Crystal & Symmetry & System & Functional & Remark & Highest Γ-point phonon frequency [1/cm] \\
\hline
GaAlB$_3$N$_5$ & R3m & at 20 GPa & PBEsol & without LO-TO splitting & 1284 \\